First-principles data

1. gaseous IrOF3, name: trifluorooxoiridium: G0W0@ωB97X-D3(BJ)//ωB97X-D3(BJ) (remark: not checked against measurements) IE of occupied level 13, numbered from the top with degenerate levels merged 37.0 eV
2. unsaturated bond on a Ge atom bonded to three other Ge atoms, close to the interface of GeO2 on Ge(001), 0.9 Å into the Ge from interface 1, total charge 0, reaction: Ge• + HCl → Ge-Cl + H: RPBE (remark: one path at one site in one model; an end point may not be fully relaxed; may include a change elsewhere in the stack; not checked against measurements) forward energy barrier 1.69 eV, reverse energy barrier 0.25 eV, reaction energy (negative = exothermic) 1.43 eV
3. Al(C2H5)2Cl on the Al-terminated (110) surface of D0₂₃ ZrAl3: optB88-vdW//rev-vdW-DF2 (remark: the same calculation in rev-vdW-DF2 missed its lab check; some starts fell apart, so it may be short-lived) adsorption energy E_ads (negative = bound) -1.62 eV, formation energy ΔEf with respect to solid aluminum and gaseous CH4, HCl and H2 -0.12 eV
4. gaseous Te(NHMe)(NEtMe), name: (ethylmethylamido)(methylamido)tellurium: binary-encounter-Bethe (BEB) theory on G0W0 levels//ωB97X-D3(BJ) (remark: not checked against measurements) electron-impact TICS at 50 eV 22.1 Å², electron-impact TICS at 70 eV 22.9 Å², electron-impact TICS at 100 eV 21.9 Å², electron-impact TICS at 200 eV 16.9 Å², electron-impact TICS at 500 eV 9.74 Å², electron-impact TICS at 1000 eV 5.86 Å²